Computed values

Compound  Space group  Case  Method  Remark  Result
SrY3Mg4  P4/mmm  -  DFT-HSE06  -  stiffness matrix element C33 46.58 GPa; stiffness matrix element C44 34.44 GPa; isotropic Poisson ratio (VRH) 0.258; longitudinal sound velocity vl (polycrystalline) 4.510 km/s; speed of sound (shear waves, polycrystal) 2.575 km/s; elastic Debye temperature θD 274.9 K
LaMgPS  R-3m  -  DFT-r2SCAN  -  stiffness matrix element C33 85.31 GPa; stiffness matrix element C44 42.11 GPa; isotropic Poisson ratio (VRH) 0.305; longitudinal sound velocity vl (polycrystalline) 5.135 km/s; speed of sound (shear waves, polycrystal) 2.719 km/s; elastic Debye temperature θD 311.2 K
OsAl2B2  P4/mbm  on the lattice of FeAl2B2  DFT-PBEsol  -  stiffness matrix element C33 502.7 GPa; stiffness matrix element C44 118.2 GPa; isotropic Poisson ratio (VRH) 0.279; longitudinal sound velocity vl (polycrystalline) 7.846 km/s; speed of sound (shear waves, polycrystal) 4.347 km/s; elastic Debye temperature θD 682.0 K
Ti2Nb2C3  R-3m  -  DFT-PBEsol  -  stiffness matrix element C33 334.2 GPa; stiffness matrix element C44 50.47 GPa; isotropic Poisson ratio (VRH) 0.304; longitudinal sound velocity vl (polycrystalline) 7.302 km/s; speed of sound (shear waves, polycrystal) 3.876 km/s; elastic Debye temperature θD 566.8 K
Tl2SCl4Br2  I4/mmm  -  DFT-HSE06  -  stiffness matrix element C33 21.14 GPa; stiffness matrix element C44 7.46 GPa; isotropic Poisson ratio (VRH) 0.289; longitudinal sound velocity vl (polycrystalline) 2.163 km/s; speed of sound (shear waves, polycrystal) 1.178 km/s; elastic Debye temperature θD 127.8 K
Sr3Ga3Ge2TaO14  P321  -  DFT-PBEsol  -  stiffness matrix element C33 190.0 GPa; stiffness matrix element C44 48.17 GPa; isotropic Poisson ratio (VRH) 0.306; longitudinal sound velocity vl (polycrystalline) 5.339 km/s; speed of sound (shear waves, polycrystal) 2.825 km/s; elastic Debye temperature θD 395.1 K
LaCrH6  R-3m  -  DFT-PBEsol  not the ground state  stiffness matrix element C33 59.15 GPa; stiffness matrix element C44 33.63 GPa; maximum site-projected spin moment 2.054 μB; isotropic Poisson ratio (VRH) 0.239; longitudinal sound velocity vl (polycrystalline) 4.884 km/s; speed of sound (shear waves, polycrystal) 2.859 km/s
Ba2IrO4  I4/mmm  -  DFT-PBEsol  -  stiffness matrix element C33 215.3 GPa; stiffness matrix element C44 43.38 GPa; isotropic Poisson ratio (VRH) 0.315; longitudinal sound velocity vl (polycrystalline) 4.928 km/s; speed of sound (shear waves, polycrystal) 2.559 km/s; elastic Debye temperature θD 346.2 K
Ta2CoNiSi2  R-3m  -  DFT-PBEsol  -  stiffness matrix element C33 283.5 GPa; stiffness matrix element C44 72.78 GPa; isotropic Poisson ratio (VRH) 0.342; longitudinal sound velocity vl (polycrystalline) 5.330 km/s; speed of sound (shear waves, polycrystal) 2.615 km/s; elastic Debye temperature θD 354.0 K
Hf2PdSb3  P-4m2  -  DFT-PBEsol  -  stiffness matrix element C33 181.8 GPa; stiffness matrix element C44 30.76 GPa; isotropic Poisson ratio (VRH) 0.343; longitudinal sound velocity vl (polycrystalline) 3.994 km/s; speed of sound (shear waves, polycrystal) 1.955 km/s; elastic Debye temperature θD 235.2 K
MnAl6Ge2  P-62m  -  DFT-HSE06  -  stiffness matrix element C33 150.5 GPa; stiffness matrix element C44 64.56 GPa; isotropic Poisson ratio (VRH) 0.253; longitudinal sound velocity vl (polycrystalline) 6.483 km/s; speed of sound (shear waves, polycrystal) 3.727 km/s; elastic Debye temperature θD 491.7 K
ordered CoGa0.75Al0.25  R-3m  -  DFT-r2SCAN  -  stiffness matrix element C33 384.8 GPa; stiffness matrix element C44 89.31 GPa; isotropic Poisson ratio (VRH) 0.284; longitudinal sound velocity vl (polycrystalline) 6.285 km/s; speed of sound (shear waves, polycrystal) 3.452 km/s; elastic Debye temperature θD 508.6 K